Simulation summary

Within r2SCAN, a (110)-oriented surface of MgGeAs2 in I-42d, No. 122 (8.4 Å film) is found to have an IP of 5.42 eV. A (11-20)-oriented surface of Tl2ClBr in R-3m, No. 166 (9.1 Å film) was studied in HSE06, where its IP equals 6.00 eV. Within LDA, an isolated sheet of HgGeCl6 is found to have an IP of 7.57 eV. Within HSE06@PBE, a (100)-oriented surface of Ga2PAs in Pmn2_1, No. 31 (5.9 Å film) is found to have an IP of 5.88 eV.